Computed values

HSE12 predicts that the (100) surface plane of GaTaO$_{4}$ (gallium tantalate) [Pna2$_{1}$] (8.4 Å film) has an electron affinity of 3.92 eV.

DD-PBE0+SOC gives Ag$_{2}$O$_{3}$ (disilver trioxide) [Fdd2] a computed widest gap near the Fermi level of 1.174 eV and a computed gap between filled and empty levels of 1.174 eV.

PET-MAD-S 1.6 (machine-learned potential) predicts that Hf5RhSb2 [I4/mcm] has a volume of 20.6 Å³/atom.

DFT-PBEsol predicts that Ti3CrN4 [Pmmm] has a lattice constant a of 2.961 Å, a lattice constant b of 4.183 Å and a lattice constant c of 5.855 Å.

mBEEF predicts that PtCu$_{3}$ [Fmmm] has a volume of 12.3 Å³/atom.

CHGNet 0.3.0 (machine-learned potential) predicts that the (010) surface of UAs2 [Pnma] (7.6 Å film) has a surface energy of 0.77 J/m2.

hybrid DFT (HSE06) gives BaTiPt(101) surface [P4/nmm] (11.6 Å film) a work function of 2.95 eV.

HISS predicts that Al on a lattice site in fcc iron [Fm$\bar{3}$m] (1 in 27) has a density of states within about 0.4 eV of the Fermi level of 0.477 states/eV per atom, a spin polarisation near the Fermi level of -48.87 %, a net spin moment of the cell of 79.21 μB and a largest spin moment on one atom of 3.215 μB.

DFT (r2SCAN) gives CsTl$_{2}$NbTe$_{4}$(100) surface [I$\bar{4}$2m] (16.4 Å film) an electron affinity of 3.92 eV.

r2SCAN+rVV10 predicts that the (110) surface of ScIrGa2 [Cmcm] (11.5 Å film) has a work function of 3.60 eV.

DFT (r2SCAN) gives LaCuNiGe$_{2}$ [I$\bar{4}$m2] a lattice constant a of 4.205 Å, a lattice constant c of 9.978 Å, a density of 7.651 g/cm³, a mean distance to the nearest neighbour of 2.582 Å and a shortest distance between two atoms of 2.416 Å.

DFT (r2SCAN) gives a neutral Zr-on-Hf antisite defect in HfZrInAl [P4mm] (32-atom cell) a density of states within about 0.4 eV of the Fermi level of 0.621 states/eV per atom.

DFT-PBEsol gives CaMg$_{5}$Sn$_{6}$ [C2/m] (remark: without LO-TO splitting) a highest zone-center phonon frequency of 204 cm-1.

hybrid DFT (HSE06) predicts that the (101) surface of CrNi5 [P4/mmm] (9.5 Å film) (remark: doubtful) has a spin polarisation near the Fermi level of -11.04 %.

HSE06+D3(BJ) gives a neutral Pt vacancy (site 3 of 3) in HfPt$_{3}$Se$_{5}$Te$_{3}$ [P3m1] (36-atom cell) a density of states within about 0.4 eV of the Fermi level of 0.259 states/eV per atom.

hybrid DFT (HSE06) predicts that a neutral Mg-on-Y antisite defect in Mg$_{3}$Y$_{3}$AgCuZn [P$\bar{6}$] (27-atom cell) has a density of states within about 0.4 eV of the Fermi level of 0.632 states/eV per atom.